DFT results

| Crystal | Symmetry | Method | Result |
|---|---|---|---|
| Cs7Au5H2 | Immm | r2SCAN | nearest neighbours (Au–H) 1.64 Å; nearest neighbours (Cs–H) 3.01 Å; nearest neighbours (Cs–Au) 3.64 Å |
| tetragonal Hf2Ru5GeB2 | P4/mbm | r2SCAN | mean Bader charge (Hf) 1.74 e; mean Bader charge (Ru) -0.58 e; mean Bader charge (Ge) 0.11 e; mean Bader charge (B) -0.35 e |